Calculated properties

| formula | space group | case | method | remark | enthalpy of formation [eV atom⁻¹] |
|---|---|---|---|---|---|
| ordered Si0.5Ge0.5 | No. 156 | - | optB88-vdW | - | 0.04 |
| ScAl2P3 | No. 187 | - | DFT-PBEsol | - | -0.71 |
| Hf2TaNbC4 | Imma | Imma order with 62% unlike pairs | DFT-PBEsol | - | -0.87 |
| NaLi6Sc | No. 166 | - | DFT-PBE | doubtful: it includes the strain energy of another functional's geometry | 0.14 |
| CuMn2BiSe4 | No. 8 | - | MACE-MPA-0+D3(BJ) (machine-learned potential) | - | -0.31 |
| CsYHf2O6 | No. 123 | - | DFT-PBE | - | -3.12 |
| SiNbO4 | No. 166 | - | DFT-PBE | - | -1.96 |
| SrPd2As2 | P4/nmm | - | DFT-PBEsol | - | -0.80 |